When TiCo2Be (space group Fm-3m) is calculated with PBEsol, the minimum eigenvalue of the electron-phonon resistivity tensor ρe-ph at 300 K is 11.64 μΩ-cm, the maximum-to-minimum directional resistivity ratio is 1.00, the electron-phonon resistivity at 77 K in the Ziman approximation is 1.16 μΩ-cm, the phonon-limited TCR at 300 K is 0.414 % per K, the electron momentum relaxation time at 300 K (Drude model) is 104.8 fs and the plasma frequency (PBEsol) is 2.00 eV.

We ran r2SCAN on CuZn3 (space group P63/mmc) and found that its minimum eigenvalue of the electron-phonon resistivity tensor ρe-ph at 300 K is 3.58 μΩ-cm.

When CoGe (space group P-62m, #189) is calculated with PBEsol, the minimum eigenvalue of the electron-phonon resistivity tensor ρe-ph at 300 K is 2.24 μΩ-cm, the maximum-to-minimum directional resistivity ratio is 23.73 and the line resistivity at 8 nm linewidth and 300 K (square cross-section) is 4.0 μΩ-cm.

We ran r2SCAN on Ni3Zn5 (space group Cmmm) and found that its minimum eigenvalue of the electron-phonon resistivity tensor ρe-ph at 300 K is 7.01 μΩ-cm, its maximum-to-minimum directional resistivity ratio is 1.76, its phonon-limited resistivity at 77 K from the Ziman formula (r2SCAN) is 1.53 μΩ-cm, its r2SCAN relative temperature coefficient of the electron-phonon resistivity, d(ln ρ)/dT, at 300 K is 0.36 % per K, its τ_Drude (300 K, r2SCAN) is 16.7 fs and its ħω_p (r²SCAN) is 5.54 eV.

When Na3Ba2N (space group P-3m1) is calculated with r2SCAN, the minimum eigenvalue of the electron-phonon resistivity tensor ρe-ph at 300 K is 13.66 μΩ-cm, the maximum-to-minimum directional resistivity ratio is 10.66, the phonon-limited resistivity at 77 K from the Ziman formula (r2SCAN) is 3.69 μΩ-cm, the r2SCAN relative temperature coefficient of the electron-phonon resistivity, d(ln ρ)/dT, at 300 K is 0.35 % per K, the τ_Drude (300 K, r2SCAN) is 21.3 fs and the ħω_p (r²SCAN) is 3.43 eV.

When LaB6 (space group Pm-3m) is calculated with PBEsol, the minimum eigenvalue of the electron-phonon resistivity tensor ρe-ph at 300 K is 6.90 μΩ-cm, the maximum-to-minimum directional resistivity ratio is 1.00, the electron-phonon resistivity at 77 K in the Ziman approximation is 1.00 μΩ-cm, the phonon-limited TCR at 300 K is 0.45 % per K, the electron momentum relaxation time at 300 K (Drude model) is 23.7 fs and the plasma frequency (PBEsol) is 5.47 eV. Experimentally, LaB6 (Pm-3m) has a plasma energy of 4.3 eV (single crystal, unscreened, interband contribution separated, reflectivity).

We ran PBEsol on KRh2P2 (space group I4/mmm) and found that its minimum eigenvalue of the electron-phonon resistivity tensor ρe-ph at 300 K is 13.70 μΩ-cm, its maximum-to-minimum directional resistivity ratio is 10.74, its electron-phonon resistivity at 77 K in the Ziman approximation is 2.40 μΩ-cm, its phonon-limited TCR at 300 K is 0.39 % per K, its electron momentum relaxation time at 300 K (Drude model) is 20.3 fs and its plasma frequency (PBEsol) is 3.50 eV.

When Ti2CS (space group P63/mmc, #194) is calculated with PBEsol, the minimum eigenvalue of the electron-phonon resistivity tensor ρe-ph at 300 K is 14.10 μΩ-cm, the maximum-to-minimum directional resistivity ratio is 1.18, the electron-phonon resistivity at 77 K in the Ziman approximation is 0.67 μΩ-cm, the phonon-limited TCR at 300 K is 0.48 % per K, the electron momentum relaxation time at 300 K (Drude model) is 42.2 fs and the plasma frequency (PBEsol) is 2.79 eV.